## CH$_{2}$CH(a) → C$_{2}$H$_{2}$(a) + H(a) on the Rh(100) facet
rev-vdW-DF2 results
C-H distance in the transition state (breaking bond): 1.51 Å
magnitude of the transition state's imaginary frequency (rigid slab): 744 cm-1
net Bader charge on the adsorbate in the transition state: -0.29 e
zero-point correction to the forward barrier: -0.08 eV

## the reaction Ru(chd)(CO)3* → Ru(cyclo[CH2CHCHCHCHCH])(CO)3* + H* on Ru(10-15) precovered with 5.9 CO per nm², 1.69 nm² cell, chd: 1,3-cyclohexadiene
rev-vdW-DF2 results
remark: the barrier may be far too high, as the path may not begin at the reactant's lowest pose
C-H distance in the transition state (breaking bond): 1.64 Å
magnitude of the transition state's imaginary frequency (rigid slab): 593 cm-1
net Bader charge on the adsorbate in the transition state: -1.07 e
zero-point correction to the forward barrier: -0.25 eV

## 1,5-cyclooctadiene* → cyclo[CCH$_{2}$CH$_{2}$CHCHCH$_{2}$CH$_{2}$CH]* + H* over Ir(100), cod: 1,5-cyclooctadiene
rev-vdW-DF2 results
C-H distance in the transition state (breaking bond): 1.51 Å
magnitude of the transition state's imaginary frequency (rigid slab): 974 cm-1
net Bader charge on the adsorbate in the transition state: -0.11 e
zero-point correction to the forward barrier: -0.19 eV

## HCOOH(ads) → COOH(ads) + H(ads) on Mo(321) at a N(CH$_{3}$)$_{2}$ precoverage of 3.6 nm⁻², slab cell with a surface area of 1.11 nm²
rev-vdW-DF2 results
C-H distance in the transition state (breaking bond): 1.40 Å
magnitude of the transition state's imaginary frequency (rigid slab): 425 cm-1
net Bader charge on the adsorbate in the transition state: -0.96 e
zero-point correction to the forward barrier: -0.12 eV